{"formula": "bixbyite indium sesquioxide", "case": "N_i, total magnetic moment 1 μB for q = +4 and 0 μB for q = +3, metastable configuration at q = +3", "xc": "DFT (r2SCAN)", "remark": "the same atoms are lower as another defect; one charge would lose its carrier to a band; from an extrapolated curve; such values missed their lab check", "E_rel (q = +4, from the q = +3 geometry) [eV]": 1.26, "Huang-Rhys parameter for charge state +4, from the relaxed geometry of charge state +3": 38}
{"formula": "a Si dangling bond (backed by three C) near the interface of SiO2 on the polar faces of 4H-SiC", "case": "0.8 Å into the 4H-SiC from interface 1, the Si face, (0001), of 4H-SiC against SiO2, total charge 0, reaction: Si• + H2 → Si-H + H", "xc": "DFT (r2SCAN)", "remark": "one path at one site in one model; the same calculation in HSE06 missed its lab check", "E(separated products) − E(separated reactants) [eV]": 1.03}
{"formula": "baddeleyite (zirconium oxide)", "case": "C_O, O site with Zr coordination number 4 and average bond distance 2.21 Å, supercell moment 0 μB for charge 0, 1 μB for charge -1, metastable atomic arrangement for charge 0", "xc": "hybrid DFT (HSE06)", "remark": "one charge is never the lowest (negative U); a lower electronic state was found; such values missed their lab check", "E_rel (q = 0, from the q = -1 geometry) [eV]": 1.64}
{"formula": "α-In2Se3-type Ga2S3 monolayer", "case": "in a form with both metals fourfold, on its own relaxed lattice", "xc": "DFT (LDA)", "remark": "not checked against measurements", "ΔE relative to the polar phase [meV per 5-atom cell]": 123.86}
{"formula": "monoclinic hafnium dioxide", "sg": "P2_1/c, monoclinic", "case": "Ba_Hf-N_O associate, charge +2, spin 1/2, on the O site with 3 Hf at a mean 2.08 Å, about C1 symmetry, nucleus: Hf with 6 O at 2.00 to 2.22 Å, 3.26 Å from the atom with the most spin", "xc": "PBEsol on HSE06 geometries", "atomic spin population (Voronoi partitioning) [electrons]": 0.008}
{"formula": "amorphous SiO_x (x = 1.75) in a supercell of composition Si40O70", "case": "reaction Si-Si + HBr → Si-Br + H-Si of one molecule with one Si-Si bond, at a 2.38 Å bond chosen as representative, where the Si under attack is bound to 3 O and 1 Si and the departing Si to 3 O and 1 Si, the latter's back bonds at 107°, 108° and 118° to the bond", "xc": "r2SCAN on r2SCAN+rVV10 geometries", "remark": "the same calculation in r2SCAN+rVV10 missed its lab check on reaction energies; the glass is a bond-switching model", "energy of reaction from the separated gas molecule and glass, negative when energetically favored [eV]": 0.74}
{"formula": "Ni substituting for Cu at the coincidence interface of Al-terminated θ-CuAl2(001) with O-terminated α-quartz SiO2(0001)", "case": "substituting for Cu 2.2 Å from the interface plane, one solute atom per 1.08 nm², matched at 3:5 surface cells, rotated by 15°, SiO2 strained by 3.5% and -0.4%", "xc": "DFT (r2SCAN)", "remark": "not checked against measurements; an idealized interface, with no sites tried inside the SiO2; the partner has distorted", "solute segregation energy, referenced to a substitutional site in bulk CuAl2 (negative values favour segregation) [eV]": -0.28}
{"formula": "Al2O3(0001) (α phase, bare surface)", "case": "band of the antisymmetric C-H stretch of CH3 bonded to N (the lower in wavenumber of 2 such; 2 modes per cell) at the reacting site after the step SiMe2(NMe2)2 → SiMe2(NMe2)* + NMe2*, cell covering 1.4 square nanometres", "xc": "rev-vdW-DF2", "remark": "other bonds also changed, which the equation doesn't show; the product may have lower forms", "average length of the bonds undergoing the stretching vibration [angstrom]": 1.103}
{"formula": "wurtzite BeO", "sg": "P63mc", "case": "interstitial F, in the lowest form on its migration path", "xc": "DFT (r2SCAN)", "remark": "a rival form or path lies close; not checked against measurements", "lowest of the three principal elastic dipole components, charge +1, Fermi level pinned to the VBM (positive = lattice dilation) [eV]": 10.7, "middle of the three eigenvalues of the elastic dipole P, charge state q = +1, Fermi level pinned at the VBM, P > 0 for expansion [eV]": 14.5, "largest principal elastic dipole component, q = +1, Fermi level referenced to and set at the VBM (positive sign for lattice dilation) [eV]": 28.1}
{"formula": "amorphous InGaZnO_x (In/Ga/Zn molar ratio 4/1/1)", "case": "O atom (bonded to 3 In and 1 Ga; to 3 In without the defect; 3.62 Å from the defect) at interstitial H (charge +1; as a hydroxyl; nearest metals Ga at 2.3 Å, Ga at 2.6 Å, In at 2.7 Å, Zn at 3.2 Å and In at 3.2 Å)", "xc": "HSE06 on r2SCAN geometries", "remark": "such values missed their lab check; a learned potential made the glass", "C_Q(¹⁷O) [MHz]": -1.61}
{"formula": "initially clean monoclinic WO3(001) with 5.5 O per nm² each replaced by 2 Br", "case": "reaction O(surface) + 2 HBr(g) → 2 Br(surface) + H2O(g), simulation cell with a 1.08 nm² cross-section parallel to the surface", "xc": "HSE06//r2SCAN+rVV10", "remark": "not checked against measurements; a rebuilt layer, which a real surface needn't reach", "average reaction energy from zero to this coverage [eV]": 0.10, "mean ΔE_rxn from 3.7 nm⁻² up to this coverage [eV]": 0.87}
{"formula": "gas-phase dissociative electron attachment e⁻ + P(NH2)(OtBu)2 → P(OtBu)2⁻ + NH2", "xc": "ωB97M-V//ωB97X-D3(BJ)", "remark": "not checked against measurements", "thermochemical reaction threshold ΔE(0 K) [eV]": 3.01}